| Crystal | Symmetry | Case | Theory | Remark | Result |
|---|---|---|---|---|---|
| Si(100)-(2×1), with one NH2 and one H on each dimer, and every NH2 on the same side of the row | - | band of the bend of SiH bonded to three Si (2 modes per cell) at the reacting site before the step N-H* + SiMe3(NMe2) → N-SiMe3* + HNMe2, 1.2 nm² cell | r2SCAN+rVV10 | - | intensity-weighted centroid of the harmonic frequencies 620 cm⁻¹; harmonic frequency with H replaced by D 459 cm⁻¹ |
| alpha-quartz SiO$_{2}$ | No. 154 | defect pair of an O vacancy and a B-on-Si substitution, charge 0, C1 symmetry, local vibrational mode: the highest of 4, mainly a stretch of O-B | PBEsol at r2SCAN's lattice | its lab check passed, but had no case like this | vibrational frequency in the harmonic approximation 1352 cm⁻¹ |